| Crystal | Space group | Case | Functional | Remark | net spin moment [μB/atom] |
|---|---|---|---|---|---|
| FeAg3 | Pm-3m | - | GGA-PBE | not the ground state | 0.74 |
| tetragonal NiCu | P4/mmm, No. 123 | on the lattice of IrCu | GGA-PBEsol | - | 0.17 |
| LuNiSb | F-43m | on the lattice of TiNiSb | SCAN | - | 0.00 |
| hexagonal Ti2Li | P63/mmc, No. 194 | - | LDA | - | 0.00 |
| cubic TiCoAs | F-43m, No. 216 | on the lattice of TiCoSb | r²SCAN | - | 0.00 |
| cubic CoSn | Pm-3m, No. 221 | on the lattice of CoGa | GGA-PBEsol | - | 0.00 |
| trigonal TiVCN | P3m1, No. 156 | - | HSE03 | - | 0.40 |
| cubic Ni3Ge | Pm-3m, No. 221 | on the lattice of Ni3Sn | GGA-PBEsol | - | 0.00 |
| Ru3Al | Fm-3m | - | LDA | - | 0.00 |
| tetragonal PtRhCu2 | I-4m2, No. 119 | on the lattice of PtAgCu2 | GGA-PBEsol | - | 0.19 |
| cubic VSc | Pm-3m, No. 221 | - | GGA-PBEsol | not the ground state | 1.66 |
| TiTaCu2 | P4/mmm | on the lattice of TiTaRu2 | GGA-PBEsol | - | 0.10 |